First-principles data

1. KGaGeSe3S [P1]: PET-OMAD-S+D3(BJ) (machine-learned potential) cell volume per atom 26.2 Å³/atom
2. AgS2 [No. 205]: PET-OMAD-S (machine-learned potential) (remark: without LO-TO splitting) top zone-centre optical mode 540 cm-1
3. Na2Li2TiO4 [No. 12]: r²SCAN cell volume per atom 10.9 Å³/atom
4. MgY2F8 [No. 12], ε_[010] = -1.5%, uniaxial: GGA-PBEsol cell volume per atom 12.8 Å³/atom